the precursor complex in the gas-phase ligand metathesis of AlH₂F with BH₃ giving AlH₃ and BH₂F (singlet state) was studied in ωB97X-D3(BJ), where its B-F distance (bond that the reaction forms) equals 3.29 Å and its B-F Mayer bond order (bond that the reaction forms) equals 0.00.

Within ωB97X-D3(BJ), the first-order saddle point on the gas-phase ligand-exchange pathway from WH(O)F₃ + BH₃ to WH₂(O)F₂ + BH₂F (step 2 of 2 on the singlet surface) is found to have a B-F distance (bond that the reaction forms) of 1.34 Å and a B-F Mayer bond order (bond that the reaction forms) of 1.04.